{"formula": "cubic TaAg3Se4", "sg": "P-43m, No. 215", "xc": "r2SCAN+rVV10", "wavenumber of the lowest optical phonon at the Γ point [1/cm]": 33, "maximum zone-center phonon frequency with LO-TO splitting [1/cm]": 255, "inverse effective dielectric constant (1/ε_∞ − 1/ε_0)": 0.0124}
{"formula": "hexagonal Mn2Sr2Sb2O", "sg": "P6_3/mmc, No. 194", "xc": "r2SCAN+rVV10", "wavenumber of the lowest optical phonon at the Γ point [1/cm]": 42}
{"formula": "monoclinic CrBaTeO6", "sg": "C2, No. 5", "xc": "r²SCAN", "wavenumber of the lowest optical phonon at the Γ point [1/cm]": 91}
{"formula": "orthorhombic Mn3Co2O8", "sg": "Pmn2_1, No. 31", "xc": "r2SCAN+U", "wavenumber of the lowest optical phonon at the Γ point [1/cm]": 70}
{"formula": "rock-salt lanthanum monotelluride", "xc": "r²SCAN", "wavenumber of the lowest optical phonon at the Γ point [1/cm]": 148, "maximum zone-center phonon frequency without the nonanalytic correction [1/cm]": 148}
{"formula": "Ag2CdSiSeS3", "sg": "Cm", "xc": "r2SCAN+rVV10", "wavenumber of the lowest optical phonon at the Γ point [1/cm]": 31, "maximum zone-center phonon frequency with LO-TO splitting [1/cm]": 533}
{"formula": "tetragonal lead nickel vanadate (PbNi2V2O8)", "sg": "I4_1cd, No. 110", "xc": "r2SCAN+U", "wavenumber of the lowest optical phonon at the Γ point [1/cm]": 56}
{"formula": "calcite-type gallium orthoborate", "xc": "r²SCAN", "wavenumber of the lowest optical phonon at the Γ point [1/cm]": 223, "maximum zone-center phonon frequency without the nonanalytic correction [1/cm]": 1251}
{"formula": "cubic HgMg3Te4", "sg": "P-43m, No. 215", "xc": "r2SCAN+rVV10", "wavenumber of the lowest optical phonon at the Γ point [1/cm]": 31, "maximum zone-center phonon frequency with LO-TO splitting [1/cm]": 285, "mean wavenumber of the polar vibrational modes [1/cm]": 55}